Calculations on a 2D sheet of CdBr2 (two monolayers stacked with a 180° twist, bromine above bromine) with rev-vdW-DF2 yield an EA of 4.39 eV.
Calculations on a 2D sheet of WSTe (parallel-stacked bilayer, S on top of W) with r²SCAN (remark: doubtful) yield an EA of 3.09 eV.
With TPSS, we obtain for a 2D sheet of PbAt2 an EA of 3.74 eV.
With mTASK, we obtain for a 2D sheet of ordered GeSe0.5Te0.5 (two monolayers stacked with a 180° twist, selenium above tellurium) (remark: doubtful) an EA of 2.69 eV.
With rev-vdW-DF2, we obtain for a 2D sheet of Bi2Pb2S5 (parallel-stacked bilayer, S on top of Bi) an EA of 5.45 eV.
With r2SCAN+D3(BJ), we obtain for a 2D sheet of SrH2S2 an EA of 0.95 eV.
Calculations on a 2D sheet of AlGaSeS (parallel bilayer, Se-on-Se stacking) with HSE06+D3 (remark: doubtful) yield an EA of 3.22 eV.
With LDA, we obtain for a 2D sheet of ordered InSe0.5S0.5 (parallel-stacked bilayer, S on top of Se) (remark: doubtful) an EA of 4.56 eV.
Calculations on a 2D sheet of TlCaSCl (parallel-stacked bilayer, Tl on top of Ca) with HSE12s (remark: doubtful) yield an EA of 6.12 eV.
With HSE06+D3, we obtain for a sheet of PbZnSeTe (two layers, parallel, Se over Zn) (remark: doubtful) an EA of 4.23 eV.
Calculations on a sheet of Po2Bi2S (two layers, parallel, Po over Bi) with MS0 yield an EA of 4.40 eV.
Calculations on a sheet of BSe (two layers, turned 180°, Se over a hollow) with rVV10 yield an EA of 3.26 eV.
With HSE06+D3, we obtain for a sheet of ZrSeHI (two layers, parallel, Se over H) (remark: doubtful) an EA of 2.33 eV.
With rev-vdW-DF2, we obtain for a 2D sheet of ordered GaTe0.5Se0.5 (two monolayers stacked with a 180° twist, selenium above gallium) (remark: doubtful) an EA of 4.18 eV.
Calculations on a 2D sheet of MgCaSbI (two monolayers stacked with a 180° twist, iodine above calcium) with HSEsol yield an EA of 3.56 eV.
Calculations on a 2D sheet of Sb2S2Te (parallel-stacked bilayer, S on top of Sb) with LDA yield an EA of 5.11 eV.
Calculations on a 2D sheet of NiO2 (two monolayers stacked with a 180° twist, oxygen above nickel) with rVV10 yield an EA of 7.16 eV.
Calculations on a 2D sheet of CrSCl (parallel-stacked bilayer, Cl on top of Cr) with HISS (remark: doubtful) yield an EA of 5.71 eV.
Calculations on a 2D sheet of SiS2 (untwisted bilayer, S over a subsurface S site of the other layer) with rVV10 yield an EA of 5.26 eV.
Calculations on a 2D sheet of Po3Bi2 (180°-twisted bilayer with Po directly above non-interfacial Po) with r2SCAN+D3(BJ) (remark: doubtful) yield an EA of 4.41 eV.
Calculations on a 2D sheet of SnPbSe2 with rVV10 (remark: doubtful) yield an EA of 5.44 eV.
Calculations on a 2D sheet of Sb2SSe2 with LDA yield an EA of 4.89 eV.
Calculations on a 2D sheet of SiP (two monolayers stacked with a 180° twist, phosphorus above silicon) with rVV10 yield an EA of 4.58 eV.
Calculations on a 2D sheet of Te2Se with rVV10 (remark: doubtful) yield an EA of 5.18 eV.